Computed values

At the LAK on r2SCAN geometries level, a Zn atom (bonded to 3 O and 1 H; to 4 O without the defect; 1.86 Å from the defect) at an O vacancy holding one H (charge +1; as H on metal; the missing O was bonded to 1 Ga and 3 Zn; nearest metals Ga at 1.8 Å, Zn at 2.1 Å, Zn at 2.3 Å, Zn at 2.8 Å and Zn at 2.9 Å) in amorphous InGaZnO4 quenched at 270 K/ps (remark: such values missed their lab check; a learned potential made the glass) shows a ⁶⁷Zn NMR quadrupolar coupling parameter C_Q of 35.3 MHz.
According to HSE06 on r2SCAN geometries, a Zn atom (bonded to 4 O at 1.91 to 2.15 Å) in amorphous indium gallium zinc oxide with an atomic ratio of In:Ga:Zn = 1:3:6 (defect-free, melt-quenched sample 2) (remark: such values missed their lab check; a learned potential made the glass) has a ⁶⁷Zn NMR quadrupolar coupling parameter C_Q of 48.8 MHz.
At the r²SCAN level, a Zn atom (bonded to 4 O at 1.95 to 2.00 Å) (the higher in coupling of 2 such) in a-In-Zn-O (cation ratio In:Zn = 1:5) (defect-free, melt-quenched sample 1) (remark: such values missed their lab check; a learned potential made the glass) shows a ⁶⁷Zn NMR quadrupolar coupling parameter C_Q of 14.0 MHz and a η (EFG) of 0.82.
At the LAK on r2SCAN geometries level, a Zn atom (bonded to 4 O at 1.85 to 2.10 Å) in amorphous indium gallium zinc oxide with an atomic ratio of In:Ga:Zn = 2:3:1 (defect-free, melt-quenched sample 1) (remark: such values missed their lab check; a learned potential made the glass) shows a ⁶⁷Zn NMR quadrupolar coupling parameter C_Q of -26.7 MHz.
According to HSE06 on r2SCAN geometries, a Zn atom (bonded to 4 O; 2.84 Å from the defect) at an O vacancy (charge +2; the missing O was bonded to 1 In and 4 Zn; nearest metals Zn at 2.0 Å, Zn at 2.0 Å, In at 2.3 Å, Zn at 2.8 Å and Zn at 2.9 Å) in a-In-Zn-O (cation ratio In:Zn = 1:3) (remark: such values missed their lab check; a learned potential made the glass) has a ⁶⁷Zn NMR quadrupolar coupling parameter C_Q of 24.0 MHz.
At the HSE06 on r2SCAN geometries level, a Zn atom (bonded to 4 O at 1.91 to 2.01 Å) in amorphous indium gallium zinc oxide with an atomic ratio of In:Ga:Zn = 1:3:2 (defect-free, melt-quenched sample 1) (remark: such values missed their lab check; a learned potential made the glass) shows a ⁶⁷Zn NMR quadrupolar coupling parameter C_Q of 22.5 MHz.